DFT results

compound & space group & functional & result & measured \\
\hline
Rb$_{2}$Li$_{2}$PuO$_{4}$ & #12 & r²SCAN shifted to the HSE06 gap & refractive index in the long-wavelength limit 1.80; ε$_{inf}$ 3.26; n at 589 nm 1.83; birefringence in the long-wavelength limit 0.089; Δn at 589 nm 0.100; ν$_{d}$ 39 & - \\
C$_{10}$H$_{7}$ClN$_{4}$ & #2 & r²SCAN+rVV10 shifted to the HSE06 gap & refractive index in the long-wavelength limit 1.91; ε$_{inf}$ 3.64; n at 589 nm 1.99; birefringence in the long-wavelength limit 0.568; Δn at 589 nm 0.675; ν$_{d}$ 15 & - \\
LiPr(SO$_{4}$)$_{2}$ & #14 & r²SCAN shifted to the HSE06 gap & refractive index in the long-wavelength limit 1.63; ε$_{inf}$ 2.66; n at 589 nm 1.65; birefringence in the long-wavelength limit 0.019; Δn at 589 nm 0.021; ν$_{d}$ 70 & - \\
RbK2NpF6 & P21/c & r²SCAN shifted to the HSE06 gap & refractive index in the long-wavelength limit 1.45; ε$_{inf}$ 2.09; n at 589 nm 1.46; birefringence in the long-wavelength limit 0.026; Δn at 589 nm 0.032; E$_{onset}$ (direct absorption, α = 1/μm) 4.57 eV & - \\
LaCoSeO$_{6}$ & #149 & r²SCAN+U shifted to the HSE06 gap & refractive index in the long-wavelength limit 2.04; ε$_{inf}$ 4.16; n at 589 nm 2.09; birefringence in the long-wavelength limit 0.061; Δn at 589 nm 0.073; ν$_{d}$ 29 & - \\
Ag$_{2}$PdCl$_{2}$F$_{2}$ & #64 & r²SCAN shifted to the HSE06 gap & refractive index in the long-wavelength limit 1.97; ε$_{inf}$ 3.90; n at 589 nm 2.05; birefringence in the long-wavelength limit 0.092; Δn at 589 nm 0.100; E$_{onset}$ (direct absorption, α = 1/μm) 3.03 eV & - \\
Ge$_{4}$SiSe$_{6}$ & #9 & r²SCAN+rVV10 shifted to the HSE06 gap & refractive index in the long-wavelength limit 3.07; ε$_{inf}$ 9.42; n at 589 nm 3.88; birefringence in the long-wavelength limit 0.280; Δn at 589 nm 1.005; E$_{onset}$ (direct absorption, α = 1/μm) 1.82 eV & - \\
silver sulfide & #129 & r²SCAN+rVV10 shifted to the HSE06 gap & refractive index in the long-wavelength limit 2.82; ε$_{inf}$ 7.94; n at 589 nm 3.49; birefringence in the long-wavelength limit 0.253; Δn at 589 nm 0.824; E$_{onset}$ (direct absorption, α = 1/μm) 2.07 eV & Ag2S (P21/c): refractive index = 3.55 (at 589 nm, only one index listed) \\
Ni$_{3}$B$_{7}$O$_{13}$I & #219 & r²SCAN+U shifted to the HSE06 gap & refractive index in the long-wavelength limit 1.91; ε$_{inf}$ 3.66; n at 589 nm 1.96; ν$_{d}$ 22; E$_{onset}$ (direct absorption, α = 1/μm) 4.01 eV; calculated E$_{onset}$ − E$_{g}$ 0.00 eV & - \\
CuH10C10P2O2I & C2 & r²SCAN+rVV10 shifted to the HSE06 gap & refractive index in the long-wavelength limit 1.99; ε$_{inf}$ 3.96; n at 589 nm 2.09; birefringence in the long-wavelength limit 0.354; Δn at 589 nm 0.434; ν$_{d}$ 12 & - \\
FrNa$_{5}$P$_{2}$ & #71 & r²SCAN+rVV10 shifted to the HSE06 gap & refractive index in the long-wavelength limit 2.67; ε$_{inf}$ 7.15; n at 589 nm 2.91; birefringence in the long-wavelength limit 0.156; Δn at 589 nm 0.641; E$_{onset}$ (direct absorption, α = 1/μm) 0.61 eV & - \\
tetragonal CsPb$_{2}$Br$_{5}$ & #140 & r²SCAN shifted to the HSE06 gap+SOC & refractive index in the long-wavelength limit 2.20; ε$_{inf}$ 4.85; n at 589 nm 2.33; birefringence in the long-wavelength limit 0.090; Δn at 589 nm 0.114; ν$_{d}$ 12 & - \\